Computed values

gas-phase reaction In(NMe2)2 → In(NMe2) + NMe2
functional: a collision-limit estimate on CCSD(T)//PBE0-D3(BJ)
remark: not checked against measurements; the program warned about an electronic state; at the collision or kT/h limit
log10 of an upper bound on the high-pressure rate constant in s⁻¹ (300 °C): 13.1
log10 of an upper bound on the high-pressure rate constant in s⁻¹ (400 °C): 13.1

M-phase (P21/c) ZrO2 (-101) film with 8 layers of metal ions and vacuum on both sides, at -3% biaxial strain, bare
functional: r2SCAN+rVV10
remark: this method missed its lab check
change from the bulk in the spacing between cation layers 1 and 2 (counted from the surface, mean of both faces): -7.3 %
change from the bulk in the spacing between cation layers 2 and 3 (counted from the surface, mean of both faces): 1.0 %
change from the bulk in the spacing between cation layers 3 and 4 (counted from the surface, mean of both faces): 1.0 %
change from the bulk in the spacing between cation layers 4 and 5 (counted from the surface, mean of both faces): -0.7 %

amorphous mixed oxide of indium, gallium and zinc in the atomic proportions 3:1:1, O atom (of a hydroxyl; neighbours In at 2.12 Å (which has 5 O), In at 2.31 Å (6 O); H at 0.979 Å; 0.98 Å from the defect) at interstitial H (charge +1; as a hydroxyl; nearest metals In at 2.5 Å, Ga at 2.6 Å, In at 2.7 Å, In at 2.7 Å and In at 2.8 Å)
functional: LAK on r2SCAN geometries
remark: such values missed their lab check; a learned potential made the glass
quadrupole coupling C_Q of ¹⁷O: -5.56 MHz
field-gradient asymmetry η: 0.44

dissociative attachment process e + COI2 → O⁻ + CI2 in the gas phase
functional: r2SCAN-D4//ωB97X-D3(BJ)
remark: not checked against measurements
thermochemical threshold energy at 0 K: 5.96 eV

dissociative electron attachment to gas-phase MoCl5(OH) yielding MoCl4(OH)⁻ + Cl
functional: ωB97M-V//ωB97X-D3(BJ)
remark: not checked against measurements; far from the other functionals
thermochemical threshold energy at 0 K: -3.18 eV

a Ga vacancy with added H near the interface of amorphous HfO2 on amorphous InGa3Zn2O8, 3.0 Å into the amorphous InGa3Zn2O8 from interface 1
functional: DFT-HSE06
remark: one site in one model; shallow levels aren't counted; the passivant doesn't stay bonded at the defect; the defect moves or rebonds away from this site; includes a wider rearrangement of the stack; its depth differs with its charge
stable charge with the Fermi level at the VBM of amorphous InGa3Zn2O8: 4 e
stable charge with the Fermi level at the CBM of amorphous InGa3Zn2O8: -2 e

aqueous-phase scission of the aluminum–oxygen bond in Al(OH)2(H2O)-OAl(OH)2(H2O) (a molecular model for Al2O3) by H2O2 (whose oxygen–oxygen bond stays intact), 3 further explicit waters, etchant at 1 mol/L, a path on which the metal first binds the new group
functional: LC-ωPBE-D3(BJ)/SMD//B3LYP-D4
remark: this method missed its lab check; includes the metal's uptake of water; the metal may hold too few waters; forms with a further bridge, which can be much lower, were left out
Gibbs energy of the product complex relative to the separated reactants (25 °C): 14.5 kJ/mol

HfO2/Si(001) stack, Hf atom (bonded to 5 O at 1.99 to 2.25 Å; 2.0 Å from the defect's centre; 2.7 Å into the amorphous HfO2 from the interface) at an O vacancy (charge 0; 4.2 Å into the amorphous HfO2 from the interface) in a stack
functional: r2SCAN ΔSCF on HSE06 geometries
remark: atoms' shifts narrowly missed their lab check; one small model of the interface; the frozen core made Hf's shifts 21% too large in test molecules
core-level Hf 4f binding-energy shift (relative to the same atom without the defect): -0.67 eV

gas-phase dissociation CoEt(CO)3 → Co(CO)3 + C2H5
functional: r2SCAN-D4//ωB97X-D3(BJ)
remark: not checked against measurements; the double hybrid and the other functionals disagree
bond dissociation energy at 0 K: 1.95 eV

rhombohedral antimony telluride, As_Sb
functional: DFT-HSE06
remark: this method missed its lab check
only stable charge: 0.00 e

alpha-alumina, Co_i, net spin 1 μB at charge 0 and 0 μB at charge -1
functional: DFT-r2SCAN
remark: one charge is never the lowest (negative U); this method missed its lab check
transition level above valence band (0/-1): 6.11 eV
transition level below conduction band (0/-1): 1.04 eV

a-InGaZnO4 model prepared by cooling at 270 K/ps, O atom (of a hydroxyl; neighbours Zn at 1.94 Å (which has 4 O), Ga at 2.13 Å (5 O), In at 2.39 Å (6 O); H at 0.991 Å; 0.99 Å from the defect) at interstitial H (charge -1; as a hydroxyl; nearest metals Zn at 2.1 Å, Ga at 2.3 Å, Ga at 2.5 Å, In at 2.9 Å and In at 3.2 Å)
functional: DFT-r2SCAN
remark: not checked against measurements; a learned potential made the glass; metals trap two of the electrons, and in HSE06 such forms are almost never as stable as charge +1; includes a lasting rearrangement of the glass; without the cell's charged background, about 0.2 eV higher per unit of positive charge; with the core hole its sign may differ
initial-state O 1s binding-energy shift (relative to its element's mean in the defect-free film): 0.64 eV
initial-state O 1s binding-energy shift (relative to the same atom without the defect): 0.49 eV

reaction Ti(CH3CH(CH3)O)* → Ti(CH3C(CH3)O)* + H* on N/Ti-terminated TiN(100)
functional: r2SCAN+rVV10//rev-vdW-DF2
remark: this method puts whole depositions too far uphill
reaction energy (each species adsorbed separately): 0.97 eV

scandium monogermanide (Cmcm, orthorhombic), r2SCAN structure, axes c < a < b
functional: PBEsol + Boltzmann transport with a constant relaxation time
remark: the same calculation in r2SCAN missed its lab check on Hall coefficients for a constant mean free path; so anisotropic that a polycrystal's value can lie far from the mean
ordinary weak-field Hall coefficient at 295 K (negative if electron-like) (field along a): -0.635 ×10⁻¹⁰ m³/C
ordinary weak-field Hall coefficient at 295 K (negative if electron-like) (field along b): 4.48 ×10⁻¹⁰ m³/C
ordinary weak-field Hall coefficient at 295 K (negative if electron-like) (field along c): 10.7 ×10⁻¹⁰ m³/C
ordinary weak-field Hall coefficient at 295 K (negative if electron-like) (averaged over directions): 4.85 ×10⁻¹⁰ m³/C

electron-impact cracking of FeOBr2 gas to FeBr2⁺ + O + 2e⁻
functional: B2GP-PLYP-D3(BJ)//ωB97X-D3(BJ)
remark: not checked against measurements; the double hybrid and the other functionals disagree; spin-contaminated
thermochemical threshold energy at 0 K: 11.25 eV

clean (0001) surface of ruthenium, Cl atom (bonded to 3 Ru of the surface) of reacted ClF3 (split into Cl (on Ru) and 3 × F (on Ru)), coverage 0.99 per nm²
functional: PBEsol ΔSCF on r2SCAN+rVV10 geometries
remark: not checked against measurements; other products may be lower
core-level Cl 2p3/2 binding-energy shift (relative to Cl bonded to 3 F in gaseous ClF3, after adding the adsorbate-free surface's work function): -8.40 eV